{"compound": "V_O near the a-HfO₂/1L-MoS₂ interface", "system": "2.1 Å into the amorphous HfO2 from interface 1, at a site bonded to 3 Hf, Fermi level at the VBM of monolayer MoS2, against O2 molecules", "method": "HISS", "remark": "one site in one model; a lower structure may be missing; not checked against measurements", "E^f (q = +2) [eV]": -0.60}
{"compound": "+2 charge state of the peroxide created when holes self-trap in amorphous Ga₂O₃", "system": "on atoms within a few Å of an O site at the top of the valence band, originally bonded to Ga at 1.84 Å, Ga at 1.92 Å, Ga at 2.11 Å, Fermi level at the conduction band minimum, against the perfect film", "method": "HSE06 (relaxed in HSE06)", "remark": "a learned potential made the glass; not checked against measurements, and a related check on crystals missed; one site in one model", "defect formation energy E^f[X^q] for q = +2 [eV]": 4.74}
{"compound": "the reaction CH3Cl* → CH3* + Cl* on Mo(110)", "method": "rev-vdW-DF2", "dTS(C-Cl), breaking bond [Å]": 2.36, "ν‡ (magnitude of the imaginary frequency, fixed slab) [cm^-1]": 150, "transition-state net Bader charge of the adsorbate [e]": -0.48, "ZPE correction to Ea,fwd [eV]": -0.09}
{"compound": "WF₃ + S⁻ channel of DEA to gaseous WSF₃", "method": "ωB97M-V//ωB97X-D3(BJ)", "remark": "not checked against measurements; a ground state's spin is unsure", "thermochemical threshold at 0 K [eV]": 2.70}
{"compound": "α-quartz SiO₂", "system": "interstitial Ag atom (Agᵢ), net spin 1 μB at charge 0 and 0 μB at charge -1, in a metastable form at charge 0", "method": "DD-r2SCAN", "remark": "one charge is never the lowest (negative U); such values missed their lab check", "vertical emission energy for recombination of a conduction band electron with the defect in charge state 0 [eV]": 3.54, "optical ionization energy (vertical) for electron detrapping from charge -1 [eV]": 6.06, "vertical transition energy for radiative hole capture, initial charge state -1 [eV]": 4.52, "Franck-Condon photoionization energy for hole release from charge 0 [eV]": 7.04}
{"compound": "ScH₂(OH) → ScH₂ + OH (gas phase)", "method": "PBE0-D3(BJ)//ωB97X-D3(BJ)", "remark": "not checked against measurements", "D_0 [eV]": 5.43}
{"compound": "free pair of neutral aluminum and xenon atoms", "system": "lowest electronic state found, spin-unrestricted", "method": "scalar-relativistic r2SCAN", "number of excess majority-spin electrons at a distance of 0.6 Å": 1, "number of excess majority-spin electrons at a distance of 0.7 Å": 1, "number of excess majority-spin electrons at a distance of 0.8 Å": 1, "number of excess majority-spin electrons at a distance of 0.9 Å": 1, "number of excess majority-spin electrons at a distance of 1 Å": 1, "number of excess majority-spin electrons at a distance of 1.1 Å": 1}
{"compound": "monoclinic ZrO₂", "space_group": "P2₁/c, No. 14", "system": "Rh dopant on a Zr site (Rh_Zr), charge -1, atom: O with 3 Zr at 2.07 to 2.13 Å, 2.9 Å from the defect", "method": "PBEsol ΔSCF on r2SCAN geometries", "remark": "such values missed their lab check", "O 1s core-level shift relative to the same site in the perfect crystal [eV]": -0.81, "O 1s core-level binding energy shift relative to the average over O sites in the perfect crystal [eV]": -0.58}
{"compound": "amorphous InGaZnO₄ generated with a cooling rate of 270 K/ps", "system": "O atom (bonded to 2 In and 1 Zn; 3.63 Å from the defect) at an O vacancy holding one H (charge +1; as H on metal; the missing O was bonded to 2 In and 1 Zn; nearest metals Zn at 1.9 Å, In at 2.1 Å, In at 2.3 Å, Ga at 3.2 Å and Ga at 3.3 Å)", "method": "LAK on r2SCAN geometries", "remark": "such values missed their lab check; a learned potential made the glass", "nuclear quadrupole coupling constant C_Q of ¹⁷O [MHz]": 3.26}
{"compound": "Ru(C₂H₄)Cl(CO)₃* → RuCl(CO)₃* + C₂H₄* on Ru(0001)", "method": "rev-vdW-DF2", "remark": "this method puts whole depositions too far uphill; a ligand is bound by another atom than usual", "reaction energy for separately adsorbed reactants and products [eV]": -0.53}
{"compound": "zinc-blende SiGe", "space_group": "F4̄3m, No. 216", "system": "Sn dopant on a Ge site next to a Si-site vacancy (Sn_Ge–V_Si), an ordered alloy, charge -2", "method": "r²SCAN", "remark": "leaves out electrons in basins with no nucleus", "Bader atomic charge at a single Si site (distance to defect centre: 4.9 Å) [e]": 0.33}
{"compound": "o-HfO₂", "space_group": "Pca2₁, No. 29", "system": "Lu dopant on a Hf site (Lu_Hf), net spin 1 μB at charge 0 and 0 μB at charge -1", "method": "r²SCAN", "remark": "the same atoms are lower as another defect; from an extrapolated curve; such values missed their lab check", "relaxation energy in charge state 0, from the equilibrium geometry of charge state -1 [eV]": 0.64, "Huang–Rhys factor for lattice relaxation after the charge-state change -1 → 0, evaluated in charge state 0": 22}
{"compound": "Al3Hf", "space_group": "I4/mmm", "system": "C on Al's site, the 2b Al site, D022 structure", "method": "r2SCAN + defect scattering theory", "remark": "not checked against measurements", "isotropic average of the dilute-limit defect resistivity per at.% [μΩ cm per at.%]": 29.7, "a-axis residual resistivity per atomic percent in the dilute limit [μΩ cm per at.%]": 30.6, "c-axis residual resistivity per atomic percent in the dilute limit [μΩ cm per at.%]": 28.1}
{"compound": "F on O's site in amorphous In-Ga-Zn oxide (In:Ga:Zn = 4:1:1)", "system": "at an O site originally bonded to Ga at 1.98 Å, In at 2.11 Å, In at 2.23 Å, In at 2.43 Å", "method": "HSE06 (relaxed in HSE06)", "remark": "a learned potential made the glass; not checked against measurements; one site in one model", "ΔE_rxn of O vacancy filling (½F₂ reference, charge +2 → +1, EF = EC, negative when favored) [eV]": -4.26}
{"compound": "one Si atom filling a single Al vacancy 4.2 Å beneath the Al/Ni-terminated (110) facet of NiAl", "method": "rev-vdW-DF2", "height of Si relative to the top atomic plane of the clean surface [Å]": -4.18, "off-site displacement of Si [Å]": 0.02, "r(Si–nearest Ni) [Å]": 2.40, "r(Si–nearest Al) [Å]": 2.89, "net charge on silicon (Bader partitioning) [e]": 0.22, "largest shift in a host atom's position [Å]": 0.10}
{"compound": "amorphous In-Ga-Zn-O (In:Ga:Zn = 2:3:1)", "system": "H atom (of a hydroxyl; nearest O at 0.985 and 1.95 Å; its O has Ga at 2.02 Å (which has 5 O), Ga at 2.06 Å (5 O), Zn at 2.06 Å (5 O)) at interstitial H (charge +1; as a hydroxyl; nearest metals Ga at 2.6 Å, Zn at 2.6 Å, Ga at 2.6 Å, Ga at 2.9 Å and Ga at 3.3 Å)", "method": "LAK on r2SCAN geometries", "remark": "such values missed their lab check, which had only other elements; a learned potential made the glass", "²H quadrupole coupling C_Q (eQV_zz/h) [MHz]": 0.236, "quadrupolar asymmetry parameter ηQ": 0.02}
{"compound": "reaction cyclo[CH(SiH)CHCHCHCH]* → cyclo[CH(Si)CHCHCHCH]* + H* on Si-terminated NbSi₂(101̄2)", "method": "optB88-vdW//rev-vdW-DF2", "remark": "not checked against measurements", "reaction energy for separately adsorbed reactants and products [eV]": -0.36}
{"compound": "gaseous Se(OH)(OiPr)", "system": "name: hydroxo(isopropoxo)selenium", "method": "ωB97X-D3(BJ)", "zero-point energy EZP [eV]": 3.083}
{"compound": "Ti substituting for Ru at the coincidence interface of RuAl(110) with Ti-terminated TiN(111)", "system": "one solute atom per 1.64 nm², matched at 13:21 surface cells, rotated by 11.3°, TiN strained by 1.7% and -1.2%", "method": "GGA-PBEsol", "remark": "not checked against measurements; an idealized interface, with no sites tried inside the TiN", "segregation energy at the most stable site, relative to a substitutional site in bulk RuAl (negative = favorable segregation) [eV]": -0.05}
{"compound": "gas-phase reaction SnCl3(NEtMe) → SnHCl3 + MeN=CHMe", "method": "ωB97M(2)//PBE0-D3(BJ)", "remark": "not checked against measurements", "ΔH_rxn at 298 K [kJ/mol]": 85.6}
{"compound": "polar orthorhombic (Pca21) Hf₀.₅Zr₀.₅O₂ with Ga on 6.25% of the cation sites and compensating vacancies on 1.56% of the O sites", "system": "(111) film at -1% biaxial strain, one quasi-random Hf15Zr15Ga2O63 cell, uniform polarization reversal through the tetragonal structure", "method": "r²SCAN", "remark": "the same calculation in r2SCAN+rVV10 missed its lab check; the tetragonal structure is distorted; real films switch at far lower fields", "Ec,int from the path's maximum slope, forward direction [MV/cm]": 10.2, "intrinsic Ec from the steepest slope of the path (backward) [MV/cm]": 4.8}
{"compound": "gaseous SiMe2(iBu)", "system": "name: isobutyldimethylsilicon", "method": "CCSD(T)//ωB97X-D3(BJ)", "adiabatic electron affinity (EA_a) [eV]": 1.02}
{"compound": "rutile SnO₂(110) pre-fluorinated to 4.7 terminal and 4.7 bridging F per nm², with 6.2 HF per nm² subsequently adsorbed", "system": "removal of one surface atom as SnF4(g), 1.29 nm² cell", "method": "RPBE//r2SCAN+rVV10", "remark": "not checked against measurements; a rebuilt layer, which a real surface needn't reach; an upper bound; sensitive to the slab's thickness", "minimum removal energy over the sites sampled, any ligands coming from the surface [eV]": 0.45}
{"compound": "Ru in place of one Cu atom 1.2 Å below the Cu(110) surface", "method": "rev-vdW-DF2", "remark": "this method missed its lab check on pure metals", "ΔE_sub (Ru from Ru(s), Cu to Cu(s)) [eV]": 1.08, "E_seg (vs. equivalent site 3.7 Å deep, negative when this site is preferred) [eV]": 0.15}